Calculated properties

Task: estimate the r2SCAN result for orthorhombic LiMg2In3 intermetallic in Cmmm, no. 65.
Answer: permittivity at 633 nm (ε1) -16 and permittivity at 633 nm (ε2) 17

Task: estimate the r2SCAN result for hexagonal La2Al3Ge (lanthanum aluminum germanide) in P-6m2, no. 187.
Answer: permittivity at 633 nm (ε1) 3.3 and permittivity at 633 nm (ε2) 19